First-principles data

B3LYP-D4/C-PCM with no outer waters run on aqueous species Zn(H2PO4)3(H2O)3⁻, octahedral, singlet, ligand bound by 2 phosphoryl O and 1 phosphoryl OH, protonated at coordinated phosphoryl O and phosphoryl O ×5; ligand, in any protonation state: phosphate finished: oxygen–hydrogen bond length for the most positive hydrogen = 0.973 Å, ZPVE = 507.4 kJ mol⁻¹, coordination number of Zn = 6
B3LYP-D4/C-PCM with no outer waters run on aqueous species Sb(C2O4)(OH)4⁻, octahedral, singlet, ligand bound by 2 carboxyl O; ligand, in any protonation state: oxalate finished: oxygen–hydrogen bond length for the most positive hydrogen = 0.972 Å, ZPVE = 208.7 kJ mol⁻¹, coordination number of Sb = 6
B3LYP-D4/C-PCM with no outer waters run on aqueous-phase [Zr(C2O4)(OH)(H2O)4]+, pentagonal bipyramidal, singlet, ligand bound by 2 carboxyl O; ligand, in any protonation state: oxalate finished: oxygen–hydrogen bond length for the most positive hydrogen = 0.972 Å, ZPVE = 358.3 kJ mol⁻¹, coordination number of Zr = 7